Calculated properties

When chlorine ad-atom on a free-standing MoSi2N4 sheet one layer thick is calculated with HSE06 (remark: such values missed their lab check), the transition level above valence band (+1/0) is -0.16 eV, the transition level below conduction band (+1/0) is 2.44 eV, the transition level relative to the vacuum level (+1/0) is -5.96 eV, the transition level above valence band (0/-1) is 0.81 eV, the transition level below conduction band (0/-1) is 1.47 eV and the transition level relative to the vacuum level (0/-1) is -4.98 eV.
When the band of the O-H stretch of hydrogen-bonded OH bonded to two Hf (the higher in wavenumber of 2 such; one mode per cell) at the reacting site after the step O-H* + WF6 → O-WF5* + HF on hydroxylated (-111)-oriented monoclinic HfO2 surface with 2.3 × 10¹⁴ terminal and 2.3 × 10¹⁴ bridging OH per cm² (in-plane cell area of 1.3 nm²) is calculated with rev-vdW-DF2 (remark: not checked against measurements; the product may have lower forms), the infrared intensity (per cell, field normal to the surface) is 83 km/mol.
We ran optB88-vdW//rev-vdW-DF2 on the fragmentation of surface-bound CH3NH2 into CH3 and NH2 adsorbates on NiSi(010) (Ni and Si in the terminating layer, unit cell edges b < a < c) (remark: not checked against measurements) and found that its reaction energy (each species adsorbed separately) is -0.85 eV.
When the gas-phase electron–PCl4 collision process yielding the PCl3⁺ fragment ion, a neutral Cl atom and 2 free electrons is calculated with ωB97M-V//ωB97X-D3(BJ) (remark: not checked against measurements), the thermochemical threshold energy at 0 K is 10.69 eV.
When the (301) surface of Ir [Fm-3m] (unreconstructed, vicinal to (100)) is calculated with r²SCAN+rVV10 on rescaled PBEsol geometries (remark: not checked against measurements), the surface energy is 3.71 J/m².
When silicon–carbon bond scission by the OH⁻ ion in water for SiC or SiCO modeled as the cluster Si(CH2SiH3)F2-CH2SiH3 (extra explicit waters: 3, etchant: 1 M, mechanism: associative) is calculated with LC-ωPBE-D3(BJ)/SMD//B3LYP-D4 (remark: this method missed its lab check), the Gibbs energy of the reactant complex relative to the separated reactants (25 °C) is 31.9 kJ/mol, the Gibbs energy of the first transition state relative to the separated reactants (Si-O forms and H transfer, 25 °C) is 47.2 kJ/mol, the Gibbs energy of the intermediate relative to the separated reactants (adduct, 25 °C) is -18.6 kJ/mol, the Gibbs energy of the second transition state relative to the separated reactants (Si-C breaks and H transfer, 25 °C) is 111.7 kJ/mol and the Gibbs energy of the product complex relative to the separated reactants (25 °C) is -96.6 kJ/mol.
When a vacancy–Hf defect pair (V_Si–Hf_Si) in α-quartz SiO2 [P3221, no. 154] (charge 0, atom: O with 2 O at 1.44 to 1.48 Å and 1 Hf at 2.44 Å, part of the defect) is calculated with HSE06 ΔSCF on r²SCAN geometries (remark: such values missed their lab check), the core-level O 1s binding-energy shift (relative to the perfect crystal) is 4.25 eV.
When a Ge dangling bond (backed by two Si and one Ge) near the interface of SiO2 on relaxed Si0.5Ge0.5(001) (0.5 Å into the Si0.5Ge0.5 from interface 2, total charge 0, reaction: Ge• + H2 → Ge-H + H) is calculated with r²SCAN+rVV10 (remark: one path at one site in one model; the released atom ends up bonded, not free; more than one step, with one saddle converged; the same calculation in HSE06 missed its lab check), the energy of the transition state relative to the neutral dangling bond alone and H2 in the gas is 1.36 eV.
When a vacancy–Ge defect pair (V_Ga–Ge_Ga) in GaN (at the energy minimum of the migration path) is calculated with PBEsol (remark: a rival form or path lies close; not checked against measurements), the relaxation volume (charge -2, Fermi level at the valence band top) is 1.3 Å³ and the relaxation volume (charge -2, Fermi level at the conduction band bottom) is -9.9 Å³.
When the etch step (*N)2(*NH)Si(SH) + HF(g) + H2O(g) → (*N)2(*NH)SiF + H2O(g) + H2S(g) (HF replacing SH, with H2O as the proton's relay) on β-Si3N4(0001) with 6.0 NH2 and 6.0 NH per nm² (1.50 nm² cell) is calculated with transition-state theory on HSE06-D3(BJ)//r²SCAN+rVV10 (remark: r2SCAN+rVV10 missed its lab check on barriers; a barrierless path may exist; a higher saddle may lie on the way; a lower adsorbed state, with the proton already passed, may exist), the log10 of the rate constant of crossing the barrier in s⁻¹ (from the adsorbed state, 25 °C) is -18.2, the log10 of the rate constant of crossing the barrier in s⁻¹ (from the adsorbed state, 250 °C) is -5.0 and the log10 of the rate constant of crossing the barrier in s⁻¹ (from the adsorbed state, 600 °C) is 2.0.
When a surface Ru atom (bonded to H, 6 Al and 4 Ru, and to C of the adsorbate; 0.1 Å above the adsorbate-free surface's top heavy atom) beside reacted AlMe2(OiPr) (split into C4H10AlO (on Al and Ru) and CH3 (on Ru)) on clean RuAl(110) (θ = 1.00 nm⁻²) is calculated with PBEsol ΔSCF on r²SCAN+rVV10 geometries (remark: its lab check passed, but had no case like this; its calibration, in a metal, may not carry over; other products may be lower), the core-level Ru 3d5/2 binding energy (from the Fermi level, calibrated to one measured line) is 278.80 eV.
We ran LAK on r²SCAN geometries on a Zn atom (bonded to 4 O; 3.60 Å from the defect) at interstitial H (charge -1; as H on metal; nearest metals Zn at 1.6 Å, Zn at 1.6 Å, In at 2.7 Å, Zn at 3.1 Å and Zn at 3.2 Å) in a-InGaZnO (In:Ga:Zn = 1:3:6) (remark: such values missed their lab check; a learned potential made the glass; usually not the lowest form at this charge; includes a lasting rearrangement of the glass) and found that its quadrupole coupling C_Q of ⁶⁷Zn is -17.5 MHz.